Computed values

CCSD(T)//ωB97X-D3(BJ) predicts that gaseous Ge(CF3) (name: (trifluoromethyl)germanium) (remark: not checked against measurements) has a vertical ionization energy of 8.34 eV, an adiabatic ionisation energy to the rearranged cation of 7.29 eV, a vertical electron affinity (VEA) of 1.66 eV, an adiabatic electron affinity of 1.80 eV and a vertical electron detachment energy of the anion of 1.89 eV.